Calculated properties

With Boltzmann equation in r2SCAN, we obtain for Ge2O6Ti (P42/mnm) a relative coherence contribution to the lattice thermal conductivity at 300 K (BTE, r2SCAN) of 4.33 %, a ratio of κL in the most conductive direction to that in the least conductive at 300 K (Boltzmann transport, r²SCAN) of 1.26, a lattice thermal conductivity along the least conductive direction at 300 K (r2SCAN) of 15.9 W/mK, a mean relative spectral width of the phonon modes at 300 K from Boltzmann transport theory at the r²SCAN level of 1.66 % and a r2SCAN BTE lattice thermal conductivity at 300 K, averaged over x, y and z of 17.33 W/mK.